## [Ga(C4H13N3)(H2O)3]3+ (solvent: water), octahedral, singlet, ligand bound by 3 amine N; ligand, in any protonation state: diethylenetriamine
B3LYP-D4/C-PCM with 12 explicit outer waters results
avg. d(Ga–N_amine): 2.078 Å
mean gallium–oxygen distance for inner-sphere water ligands: 2.029 Å
number of H-bonds donated by the solute to the outer waters: 10
number of HOH···solute hydrogen bonds from the outer waters: 2